DFT results

Q: What does HSE give for the Cl-for-O substitution in amorphous In-Ga oxide with 1 In to every 2 Ga (O site, originally CN = 3 with r(O–Ga) = 1.84, 1.88 Å and r(O–In) = 2.17 Å) (remark: a learned potential made the glass; not checked against measurements; one site in one model; may include the glass's own relaxation)?
A: The Fermi level, counted upwards from the conduction band minimum, at which the ion takes two electrons and parts into a neutral O vacancy and a distant ion (charge +1) is 0.61 eV.

Task: estimate the HISS result for the Cl-for-O substitution in amorphous Ga-Zn oxide with 1 Ga to every 1 Zn (O site, originally CN = 3 with r(O–Ga) = 1.84, 1.86 Å and r(O–Zn) = 1.94 Å) (remark: a learned potential made the glass; not checked against measurements; one site in one model; includes a lasting rearrangement of the glass).
Answer: Fermi level, counted upwards from the conduction band minimum, at which the ion takes two electrons and parts into a neutral O vacancy and a distant ion (charge +1) -0.20 eV

Q: What does r²SCAN give for the fluorine-on-oxygen substitutional defect in amorphous indium-gallium-zinc oxide (In:Ga:Zn molar ratio of 1:4:1) (O site, originally CN = 3 with r(O–Ga) = 1.87, 2.10 Å and r(O–In) = 2.18 Å) (remark: a learned potential made the glass; not checked against measurements; one site in one model)?
A: The Fermi level, counted upwards from the conduction band minimum, at which the ion takes two electrons and parts into a neutral O vacancy and a distant ion (charge +1) is 1.11 eV.

Task: estimate the r²SCAN result for the chlorine-on-oxygen substitutional defect in amorphous indium-gallium-zinc oxide (In:Ga:Zn molar ratio of 1:3:2) (first shell of the O site before the defect is introduced: Ga at 1.85 Å, In at 2.09 and 2.09 Å) (remark: a learned potential made the glass; not checked against measurements; one site in one model).
Answer: Fermi level, counted upwards from the conduction band minimum, at which the ion takes two electrons and parts into a neutral O vacancy and a distant ion (charge +1) 0.43 eV

Q: What does HSE give for the chlorine-on-oxygen substitutional defect in amorphous indium-gallium-zinc oxide (In:Ga:Zn molar ratio of 1:1:4) (O site originally coordinated by Ga (1.84 Å), two Zn (1.99 and 2.25 Å) and In (2.18 Å)) (remark: a learned potential made the glass; not checked against measurements; one site in one model)?
A: The Fermi level, counted upwards from the conduction band minimum, at which the ion takes two electrons and parts into a neutral O vacancy and a distant ion (charge +1) is 0.16 eV.

Q: What does HISS give for fluorine substituting for oxygen in amorphous InGaZnO4 (first shell of the O site before the defect is introduced: Ga at 1.82 Å, In at 2.10 and 2.11 Å) (remark: a learned potential made the glass; not checked against measurements; one site in one model)?
A: The Fermi level, counted upwards from the conduction band minimum, at which the ion takes two electrons and parts into a neutral O vacancy and a distant ion (charge +1) is 0.22 eV.

Task: estimate the r²SCAN result for the fluorine-on-oxygen substitutional defect in amorphous indium-gallium-zinc oxide (In:Ga:Zn molar ratio of 3:2:1) (fourfold-coordinated O site, originally 1.91 Å from Ga, 2.17 and 2.21 Å from two In, 2.24 Å from Zn) (remark: a learned potential made the glass; not checked against measurements; one site in one model; includes a lasting rearrangement of the glass).
Answer: Fermi level, counted upwards from the conduction band minimum, at which the ion takes two electrons and parts into a neutral O vacancy and a distant ion (charge +1) 1.04 eV

Task: estimate the HSE06 (relaxed in HSE06) result for the F-for-O substitution in amorphous In-Zn oxide with 1 In to every 2 Zn (at an O site with original Zn–O bonds of 1.95 and 2.03 Å and In–O bonds of 2.12 and 2.51 Å) (remark: a learned potential made the glass; not checked against measurements; one site in one model).
Answer: Fermi level, counted upwards from the conduction band minimum, at which the ion takes two electrons and parts into a neutral O vacancy and a distant ion (charge +1) 0.60 eV

Task: estimate the DD-PBE0 result for the F-for-O substitution in amorphous In-Ga oxide with 3 In to every 1 Ga (on a fourfold-coordinated O site with In neighbors at 2.13, 2.21, 2.31 and 2.64 Å in the defect-free host) (remark: a learned potential made the glass; not checked against measurements; one site in one model).
Answer: Fermi level, counted upwards from the conduction band minimum, at which the ion takes two electrons and parts into a neutral O vacancy and a distant ion (charge +1) 1.14 eV

Task: estimate the HISS result for fluorine substituting for oxygen in amorphous In2O3 (average over sites) (remark: a learned potential made the glass; not checked against measurements; the sites that gave a value needn't be typical; some of the neutral vacancies are shallow in r2SCAN, and may ionise in a larger cell).
Answer: Fermi level, counted upwards from the conduction band minimum, at which the ion takes two electrons and parts into a neutral O vacancy and a distant ion (charge +1) 0.60 eV

Q: What does HISS give for chlorine substituting for oxygen in amorphous Ga2O3 (3-fold O site, pre-defect bonds to Ga of 1.86/1.86/1.91 Å) (remark: a learned potential made the glass; not checked against measurements; one site in one model)?
A: The Fermi level, counted upwards from the conduction band minimum, at which the ion takes two electrons and parts into a neutral O vacancy and a distant ion (charge +1) is -0.96 eV.

Q: What does HISS give for the F-for-O substitution in amorphous In-Ga oxide with 1 In to every 5 Ga (O site, originally CN = 3 with r(O–Ga) = 1.87, 1.94 Å and r(O–In) = 2.16 Å) (remark: a learned potential made the glass; not checked against measurements; one site in one model)?
A: The Fermi level, counted upwards from the conduction band minimum, at which the ion takes two electrons and parts into a neutral O vacancy and a distant ion (charge +1) is 0.07 eV.

Q: What does r²SCAN give for F on O's site in amorphous Ga-Zn oxide (Ga:Zn = 1:2) (at an O site originally bonded to Ga at 1.82 Å, Zn at 1.92 Å, Zn at 1.99 Å) (remark: a learned potential made the glass; not checked against measurements; one site in one model)?
A: The Fermi level, counted upwards from the conduction band minimum, at which the ion takes two electrons and parts into a neutral O vacancy and a distant ion (charge +1) is 0.52 eV.

Task: estimate the HISS result for the fluorine-on-oxygen substitutional defect in amorphous indium-gallium-zinc oxide (In:Ga:Zn molar ratio of 1:1:2) (first shell of the O site before the defect is introduced: Ga at 1.82 Å, Zn at 1.96 and 1.97 Å) (remark: a learned potential made the glass; not checked against measurements; one site in one model).
Answer: Fermi level, counted upwards from the conduction band minimum, at which the ion takes two electrons and parts into a neutral O vacancy and a distant ion (charge +1) 0.14 eV